DFT results

Q: What does r2SCAN+rVV10 give for the reaction GaCl3(g) → GaCl2* + Cl* (dissociative adsorption) at two neighbouring atoms of a step's edge (bare Si and bare Si) on Si(001)-(2×1):H surface with SB steps of the nonrebonded type, bare only at the reaction site (4.73 nm² slab cell) (remark: the saddle covers only a later part of the step)?
A: The zero-point vibrational correction to E_a, from the start of the path is 0.00 eV and the ZPE(TS) − ZPE(separated reactants) is 0.04 eV.

Q: What does r2SCAN+rVV10 give for the etch step (*Ge)2(*GeH)Ge(SH) + HF(g) + HF(g) → (*Ge)2(*GeH)GeF + HF(g) + H2S(g) (HF replacing SH, with a second HF as the proton's relay) on Ge(100)-(2×1) bearing one H and one SH per dimer, with the SH groups lined up along one side of the row (at a site where one Ge atom starts bonded to S at 2.26, Ge at 2.45, Ge at 2.46, Ge at 2.50 Å, 1.28 nm² cell)?
A: The zero-point vibrational energy correction to the barrier from the adsorbed state is -0.05 eV, the ΔZPE of the transition state relative to the separated reactants is 0.10 eV, the ZPE correction to the co-adsorption energy of the two molecules in the pre-reaction state is 0.15 eV and the ZPE correction to the reaction energy (separated reactants → separated products) is -0.05 eV.

Q: What does r2SCAN+rVV10 give for the etch step (*O)HfF3 + HF(g) → *OH + HfF4(g) (HF breaking the last Hf-O back bond; once the site has reacted with 2 HF; Hf in place of the reacting Si atom; the site also has a dative bond to *OH) on OH-terminated SiO2(101) (α-cristobalite, single silanols, 4.9 OH nm⁻²) (periodic slab with a lateral area of 1.63 nm²) (remark: the reference surface relaxed to a lower form)?
A: The ZPE(TS) − ZPE(adsorbed reactant) is 0.04 eV, the ΔZPE (separated reactants → TS) is 0.12 eV, the ΔZPE_ads (before reaction) is 0.08 eV and the ZPE correction to the reaction energy (separated reactants → separated products) is 0.06 eV.

Task: estimate the r2SCAN+rVV10 result for the reaction N-WCl4* + NH3 → N-WCl3(NH2)* + HCl (co-reactant's ligand exchange; following N-H* + WCl5 → N-WCl4* + HCl; the grafted W is bonded to one N of the surface; one surface proton has also moved) on (0001) surface of β-Si3N4 covered by 6.0 NH2 and 6.0 NH per nm² (1.50 nm² slab cell).
Answer: zero-point correction to E_a from the adsorbed state -0.02 eV, ZPE(TS) − ZPE(separated reactants) 0.10 eV, ΔE_ZPE of adsorption, prior to reaction 0.12 eV and ZPE correction to the reaction energy, separated reactants → separated products -0.08 eV

Q: What does r2SCAN+rVV10 give for the reaction H* + H* → H2(g) (recombinative desorption) at neighbouring atoms of two dimers in one row (Ge-H and Ge-H) on H-covered Si(001)-2×1, with its top two layers of Ge (2.36 nm² slab cell)?
A: The zero-point energy correction to the activation energy is -0.07 eV and the zero-point energy correction to the reaction energy to the separated products is -0.14 eV.

Q: What does r2SCAN+rVV10 give for the reaction SiH4(g) + H* → SiH3* + H2(g) (exchange with a surface group; the molecule's Si atom gives one of its own H atoms to the leaving group, and takes the surface's) at a surface Si atom on 4H-SiC(0001):H (0.98 nm² slab cell) (remark: the saddle covers only part of the step)?
A: The zero-point correction to E_a from the adsorbed state is -0.12 eV and the ZPE(TS) − ZPE(separated reactants) is -0.10 eV.